Simulation summary

According to DFT-r2SCAN, CaSc2Ru (P4/mmm) has an energy width ΔE of the hyperbolic window of 0.00 eV and a ⟨ε<sub>2</sub>^inter⟩ (800–2500 nm) of 20.
According to DFT-r2SCAN, Ca<sub>2</sub>Cu<sub>3</sub>In (Fmmm, no. 69) has an energy width ΔE of the hyperbolic window of 0.00 eV and a ⟨ε<sub>2</sub>^inter⟩ (800–2500 nm) of 24.
According to r2SCAN+U+rVV10, K<sub>3</sub>Cu<sub>2</sub>PdBr<sub>9</sub> (P-3m1, no. 164) has an energy width ΔE of the hyperbolic window of 0.00 eV and a ⟨ε<sub>2</sub>^inter⟩ (800–2500 nm) of 14.
According to DFT-r2SCAN, ScZr<sub>2</sub>TiO (P4/mmm, no. 123) has an energy width ΔE of the hyperbolic window of 0.00 eV and a ⟨ε<sub>2</sub>^inter⟩ (800–2500 nm) of 42.
At the DFT-r2SCAN level, PdCuAs (I4mm, no. 107) shows an energy width ΔE of the hyperbolic window of 0.00 eV and a ⟨ε<sub>2</sub>^inter⟩ (800–2500 nm) of 21.
At the DFT-r2SCAN level, Ag<sub>5</sub>Al<sub>4</sub> (C2/m, no. 12) shows an energy width ΔE of the hyperbolic window of 0.00 eV and a ⟨ε<sub>2</sub>^inter⟩ (800–2500 nm) of 43.
According to DFT-r2SCAN, CaCu<sub>2</sub>Si<sub>2</sub> (I4/mmm, no. 139) has an energy width ΔE of the hyperbolic window of 0.00 eV and a ⟨ε<sub>2</sub>^inter⟩ (800–2500 nm) of 17.
According to DFT-r2SCAN, FeCo3 (Immm) has an energy width ΔE of the hyperbolic window of 0.00 eV and a ⟨ε<sub>2</sub>^inter⟩ (800–2500 nm) of 19.
According to DFT-r2SCAN, LaAu2ZnAl2 (P-3m1) has an energy width ΔE of the hyperbolic window of 0.00 eV and a ⟨ε<sub>2</sub>^inter⟩ (800–2500 nm) of 29.
According to DFT-r2SCAN, Sc3Ga2 (I4/mcm) has an energy width ΔE of the hyperbolic window of 0.00 eV and a ⟨ε<sub>2</sub>^inter⟩ (800–2500 nm) of 35.
At the DFT-r2SCAN level, Ba<sub>3</sub>Ag<sub>2</sub>In<sub>9</sub> (Immm, no. 71) shows an energy width ΔE of the hyperbolic window of 0.00 eV and a ⟨ε<sub>2</sub>^inter⟩ (800–2500 nm) of 42.
According to DFT-r2SCAN, MgPdAg<sub>2</sub> (P4/mmm, no. 123) has an energy width ΔE of the hyperbolic window of 0.00 eV and a ⟨ε<sub>2</sub>^inter⟩ (800–2500 nm) of 32.